a short-circuited Mo(110)/Hf0.5Zr0.5O2(001)/Mo(110) capacitor with a polar Pca2_1 film (8 cation planes thick, ordered alloy, bcc Mo strained to fit the film, abrupt single-domain model, polarization counted from cubic fluorite, with Ta in place of all the outermost cations and 1/2 O added for each outermost cation at its top interface, polarized toward the top interface, at the interface that the polarization points away from) was studied in r2SCAN+rVV10 (remark: not checked against measurements), where its surface density of contacts between the film's O and the electrode's Mo equals 18.9 per nm², its minimum O(film)–Mo(electrode) interatomic distance d_min equals 2.07 angstrom, its interatomic distance averaged over O(film)···Mo(electrode) contacts equals 2.19 angstrom, its surface density of contacts between the film's Hf and the electrode's Mo equals 12.6 per nm², its minimum Hf(film)–Mo(electrode) interatomic distance d_min equals 2.94 angstrom and its interatomic distance averaged over Hf(film)···Mo(electrode) contacts equals 3.41 angstrom.
Within r2SCAN+rVV10, a shorted capacitor of tetragonal (P42/nmc) ZrO2 (100) between Mo(110) electrodes (8 cation planes thick, clamped to the polar phase's lattice, pseudocubic indices, fourfold axis in the plane along the polar phase's long axis, bcc Mo strained to fit the film, abrupt single-domain model, at the narrower of its two interfaces) (remark: not checked against measurements) is found to have a surface density of contacts between the film's O and the electrode's Mo of 18.8 per nm², a minimum O(film)–Mo(electrode) interatomic distance d_min of 2.09 angstrom, an interatomic distance averaged over O(film)···Mo(electrode) contacts of 2.20 angstrom, a surface density of contacts between the film's Zr and the electrode's Mo of 27.5 per nm², a minimum Zr(film)–Mo(electrode) interatomic distance d_min of 2.73 angstrom and an interatomic distance averaged over Zr(film)···Mo(electrode) contacts of 3.34 angstrom.